Crystal	Symmetry	Theory	Net moment [μB/atom]
GaBN₂	Pm, No. 6	r2SCAN meta-GGA	0.00
Au₂S	Pn3̄m, No. 224	r²SCAN+rVV10	0.00